DFT results

According to r²SCAN+rVV10, the etch step (*N)2SiF2 + FNO(g) → (*N)SiF3 + *N(NO) (FNO breaking the Si-N back bond; once the site has reacted with 1 HF; the site also has a dative bond to *NH2) on (0001) face of beta-Si3N4 bearing 6.0 fluorine atoms and 6.0 NH groups per square nanometer (simulation cell of 1.50 nm²) (remark: one edge is a state of the slab's back) has an energy of the highest occupied state of the initial slab, referenced to vacuum of -6.47 eV and an energy of the lowest unoccupied state of the initial slab, referenced to vacuum of -1.86 eV.